Computed values

Formula	Space group	Case	Method	Remark	Result
sapphire (Al2O3)	-	complex of a N atom occupying an O lattice site and a Mg atom occupying an Al lattice site, charge +3, spin 1/2, about C1 symmetry, nucleus: O with 3 Al at 1.83 to 1.90 Å and 1 Mg at 1.89 Å, 2.68 Å from the atom with the most spin	PBEsol on HSE06 geometries	-	Fermi contact hyperfine coupling a_iso of ¹⁷O -1.94 MHz; anisotropic part b of the ¹⁷O hyperfine interaction (A∥ = a_iso + 2b) -2.70 MHz; ¹⁷O quadrupole coupling constant -2.12 MHz; atomic spin population (Voronoi partitioning) 0.015 electrons
o-HfO2	Pca2_1, no. 29	complex of a La atom occupying a Hf lattice site and a C atom occupying an O lattice site, charge 0, spin 1/2, on the O site with 4 Hf at a mean 2.18 Å, about C1 symmetry, nucleus: O with 1 C at 1.41 Å and 3 Hf at 2.27 to 2.32 Å, 1.41 Å from the atom with the most spin	r2SCAN on HSE06 geometries	the electron may be partly the host's own; in a test radical the isotropic part was over 25% off the all-electron value	Fermi contact hyperfine coupling a_iso of ¹⁷O -25.9 MHz; anisotropic part b of the ¹⁷O hyperfine interaction (A∥ = a_iso + 2b) -20.8 MHz
rutile SnO2	P4_2/mnm, no. 136	complex of a missing Sn atom and a Nb atom occupying a Sn lattice site, charge -2, spin 1/2, about C1 symmetry, nucleus: O with 3 Sn at 2.07 to 2.08 Å, 2.62 Å from the atom with the most spin	r2SCAN on HSE06 geometries	in a test radical the isotropic part was over 25% off the all-electron value	Fermi contact hyperfine coupling a_iso of ¹⁷O -16.5 MHz; anisotropic part b of the ¹⁷O hyperfine interaction (A∥ = a_iso + 2b) -15.5 MHz
HfZrO4	Pc, no. 7	complex of a Ti atom occupying a Hf lattice site and a C atom occupying an O lattice site, polar orthorhombic phase, Hf and Zr in alternate (001) planes, charge -1, spin 1/2, on the O site with 2 Hf and 1 Zr at a mean 2.11 Å, about C1 symmetry, nucleus: O with 2 Hf at 2.04 to 2.15 Å and 1 Zr at 2.15 Å, 2.72 Å from the atom with the most spin	PBEsol on HSE06 geometries	this charge is never the stable one	Fermi contact hyperfine coupling a_iso of ¹⁷O -14.4 MHz; anisotropic part b of the ¹⁷O hyperfine interaction (A∥ = a_iso + 2b) -7.09 MHz; ¹⁷O quadrupole coupling constant 1.39 MHz; atomic spin population (Voronoi partitioning) 0.048 electrons
monoclinic ZrO2	P2_1/c, no. 14	vanadium atom occupying a Zr lattice site, charge -1, spin 1, about C1 symmetry, nucleus: O with 1 V at 2.13 Å and 3 Zr at 2.13 to 2.24 Å, 2.13 Å from the atom with the most spin	HSE06 hybrid DFT	-	Fermi contact hyperfine coupling a_iso of ¹⁷O 1.91 MHz; anisotropic part b of the ¹⁷O hyperfine interaction (A∥ = a_iso + 2b) -1.26 MHz; ¹⁷O quadrupole coupling constant -0.97 MHz; electric field gradient asymmetry parameter 0.46; atomic spin population (Voronoi partitioning) 0.011 electrons; integrated s spin density inside the atomic PAW sphere -0.001 electrons
cubic C	Fd-3m, no. 227	complex of a substitutional O impurity and a substitutional O impurity, charge -1, spin 1/2, about Cs symmetry, nucleus: O with 2 C at 1.38 Å, part of the defect, 2.04 Å from the atom with the most spin	r2SCAN on HSE06 geometries	in a test radical the isotropic part was over 25% off the all-electron value	Fermi contact hyperfine coupling a_iso of ¹⁷O -153 MHz; anisotropic part b of the ¹⁷O hyperfine interaction (A∥ = a_iso + 2b) -15.4 MHz
MgO	Fm-3m	Ga on Mg's site next to a vacancy of O, charge 0, spin 1/2, about C4v symmetry, nucleus: O with 6 Mg at 2.10 to 2.11 Å, 4.51 Å from the atom with the most spin, mean of 4 alike	PBEsol on HSE06 geometries	-	Fermi contact hyperfine coupling a_iso of ¹⁷O -26.8 MHz; anisotropic part b of the ¹⁷O hyperfine interaction (A∥ = a_iso + 2b) -2.80 MHz; atomic spin population (Voronoi partitioning) 0.023 electrons
beta-Ga2O3	C2/m	Fe on Ga's site next to interstitial Li, charge +1, spin 5/2, on the Ga site with 6 O at a mean 2.00 Å, about C1 symmetry, nucleus: O with 1 Li at 1.83 Å, 2 Ga at 1.87 to 2.04 Å and 1 Fe at 2.00 Å, 2.0 Å from the atom with the most spin	DD-PBE0 on HSE06 geometries	-	Fermi contact hyperfine coupling a_iso of ¹⁷O -12.7 MHz; anisotropic part b of the ¹⁷O hyperfine interaction (A∥ = a_iso + 2b) -2.39 MHz; ¹⁷O quadrupole coupling constant 4.35 MHz; atomic spin population (Voronoi partitioning) 0.106 electrons
rutile GeO2	P4_2/mnm, no. 136	Hg atom occupying a Ge lattice site, charge +1, spin 1/2, about D2h symmetry, nucleus: O with 2 Ge at 1.83 Å and 1 Hg at 2.08 Å, 2.08 Å from the atom with the most spin, mean of 2 alike	HSE06 hybrid DFT	-	Fermi contact hyperfine coupling a_iso of ¹⁷O -89.1 MHz; anisotropic part b of the ¹⁷O hyperfine interaction (A∥ = a_iso + 2b) -39.8 MHz; ¹⁷O quadrupole coupling constant 9.38 MHz; electric field gradient asymmetry parameter 0.33; atomic spin population (Voronoi partitioning) 0.229 electrons; integrated s spin density inside the atomic PAW sphere 0.012 electrons
tetragonal SrTiO3	I4/mcm	Tc on Ti's site, charge +1, spin 1, about C1 symmetry, nucleus: O with 1 Tc at 1.97 Å, 1 Ti at 1.99 Å and 2 Sr at 2.69 to 2.70 Å, 1.97 Å from the atom with the most spin	r2SCAN on HSE06 geometries	some of the distortion may be the host's own; in a test radical the isotropic part was over 25% off the all-electron value	Fermi contact hyperfine coupling a_iso of ¹⁷O -5.46 MHz; anisotropic part b of the ¹⁷O hyperfine interaction (A∥ = a_iso + 2b) 3.93 MHz
zircon-type HfSiO4	-	Y atom occupying a Hf lattice site, charge 0, spin 1/2, about C1 symmetry, nucleus: O with 1 Si at 1.66 Å and 2 Hf at 2.20 to 2.28 Å, 2.31 Å from the atom with the most spin	r2SCAN on HSE06 geometries	the defect's images may have set the spin's place; in a test radical the isotropic part was over 25% off the all-electron value	Fermi contact hyperfine coupling a_iso of ¹⁷O -59.4 MHz; anisotropic part b of the ¹⁷O hyperfine interaction (A∥ = a_iso + 2b) -52.2 MHz
wurtzite ZnO	-	complex of a Li interstitial and an Ag atom occupying a Zn lattice site, charge +1, spin 1/2, about Cs symmetry, nucleus: O with 4 Zn at 1.94 to 1.98 Å, 4.55 Å from the atom with the most spin	HSE06 hybrid DFT	-	Fermi contact hyperfine coupling a_iso of ¹⁷O -1.84 MHz; anisotropic part b of the ¹⁷O hyperfine interaction (A∥ = a_iso + 2b) -1.89 MHz; ¹⁷O quadrupole coupling constant 0.21 MHz; electric field gradient asymmetry parameter 0.33; atomic spin population (Voronoi partitioning) 0.010 electrons; p-projected spin magnetization within the atom's PAW sphere 0.009 electrons
bixbyite In2O3	Ia-3, no. 206	complex of a Sn atom occupying an In lattice site and a N atom occupying an O lattice site, charge +1, spin 1/2, on the In site with 6 O at a mean 2.18 Å, about C1 symmetry, nucleus: O with 4 In at 2.16 to 2.23 Å, 2.81 Å from the atom with the most spin	r2SCAN on HSE06 geometries	in a test radical the isotropic part was over 25% off the all-electron value	Fermi contact hyperfine coupling a_iso of ¹⁷O -14.4 MHz; anisotropic part b of the ¹⁷O hyperfine interaction (A∥ = a_iso + 2b) -9.75 MHz
zircon (ZrSiO4)	-	complex of a missing O atom and an Al atom occupying a Si lattice site, charge 0, spin 1/2, about Cs symmetry, nucleus: O with 1 Al at 1.71 Å and 2 Zr at 2.12 to 2.14 Å, 1.71 Å from the atom with the most spin	HSE06 hybrid DFT	-	Fermi contact hyperfine coupling a_iso of ¹⁷O -30.6 MHz; anisotropic part b of the ¹⁷O hyperfine interaction (A∥ = a_iso + 2b) -8.10 MHz; atomic spin population (Voronoi partitioning) 0.054 electrons; integrated s spin density inside the atomic PAW sphere 0.004 electrons; p-projected spin magnetization within the atom's PAW sphere 0.035 electrons